According to binary-encounter-Bethe (BEB) theory on Hartree-Fock orbitals with an ωB97M-V threshold, gaseous [CuI]2 (name: copper monoiodide dimer) (remark: not checked against measurements; Hartree-Fock's electronic state may differ from DFT's) has a peak total electron-impact ionisation cross-section of 15.3 Å² and an electron impact energy at maximum σ<sub>ion</sub> of 71 eV.
At the binary-encounter-Bethe (BEB) theory on Hartree-Fock orbitals with an ωB97M-V threshold level, gaseous InBr3(py) (name: tribromo(pyridine)indium) (remark: not checked against measurements) shows a peak total electron-impact ionisation cross-section of 26.6 Å² and an electron impact energy at maximum σ<sub>ion</sub> of 70 eV.
According to binary-encounter-Bethe (BEB) theory on Hartree-Fock orbitals with an ωB97M-V threshold, gaseous ZnEtPh (name: ethyl(phenyl)zinc) (remark: not checked against measurements) has a peak total electron-impact ionisation cross-section of 21.1 Å² and an electron impact energy at maximum σ<sub>ion</sub> of 74 eV.
According to binary-encounter-Bethe (BEB) theory on Hartree-Fock orbitals with an ωB97M-V threshold, gaseous C6H5Cl (name: chlorobenzene) has a peak total electron-impact ionisation cross-section of 15.1 Å².
According to binary-encounter-Bethe (BEB) theory on Hartree-Fock orbitals with an ωB97M-V threshold, gaseous MoCp2 (name: bis(cyclopentadienyl)molybdenum) (remark: not checked against measurements; Hartree-Fock's electronic state may differ from DFT's) has a peak total electron-impact ionisation cross-section of 27.6 Å² and an electron impact energy at maximum σ<sub>ion</sub> of 72 eV.
At the binary-encounter-Bethe (BEB) theory on Hartree-Fock orbitals with an ωB97M-V threshold level, gaseous OsO2Cl (name: chlorodioxoosmium) (remark: not checked against measurements; Hartree-Fock's electronic state may differ from DFT's) shows a peak total electron-impact ionisation cross-section of 9.29 Å² and an electron impact energy at maximum σ<sub>ion</sub> of 88 eV.
At the binary-encounter-Bethe (BEB) theory on Hartree-Fock orbitals with an ωB97M-V threshold level, gaseous CFBr (name: bromofluoromethylene) (remark: not checked against measurements) shows a peak total electron-impact ionisation cross-section of 6.32 Å² and an electron impact energy at maximum σ<sub>ion</sub> of 78 eV.
At the binary-encounter-Bethe (BEB) theory on Hartree-Fock orbitals with an ωB97M-V threshold level, gaseous RuF2Cl (name: chlorodifluororuthenium) (remark: not checked against measurements; Hartree-Fock's electronic state may differ from DFT's) shows a peak total electron-impact ionisation cross-section of 8.78 Å² and an electron impact energy at maximum σ<sub>ion</sub> of 94 eV.
According to binary-encounter-Bethe (BEB) theory on Hartree-Fock orbitals with an ωB97M-V threshold, gaseous Ni(CO)2(PF3) (name: dicarbonyl(trifluorophosphine)nickel) (remark: not checked against measurements; its ionization threshold is unsure; Hartree-Fock's electronic state may differ from DFT's) has a peak total electron-impact ionisation cross-section of 13.0 Å² and an electron impact energy at maximum σ<sub>ion</sub> of 116 eV.
At the binary-encounter-Bethe (BEB) theory on Hartree-Fock orbitals with an ωB97M-V threshold level, gaseous Si(NCO)4 (name: tetrakis(isocyanato)silane) (remark: not checked against measurements) shows a peak total electron-impact ionisation cross-section of 17.4 Å² and an electron impact energy at maximum σ<sub>ion</sub> of 96 eV.
According to binary-encounter-Bethe (BEB) theory on Hartree-Fock orbitals with an ωB97M-V threshold, gaseous PtOBr2 (name: dibromooxoplatinum) (remark: not checked against measurements; its ionization threshold is unsure; Hartree-Fock's electronic state may differ from DFT's; a ground state's spin is unsure) has a peak total electron-impact ionisation cross-section of 13.1 Å² and an electron impact energy at maximum σ<sub>ion</sub> of 72 eV.
At the binary-encounter-Bethe (BEB) theory on Hartree-Fock orbitals with an ωB97M-V threshold level, gaseous SnEtCl2 (name: dichloro(ethyl)tin) (remark: not checked against measurements) shows a peak total electron-impact ionisation cross-section of 15.4 Å² and an electron impact energy at maximum σ<sub>ion</sub> of 68 eV.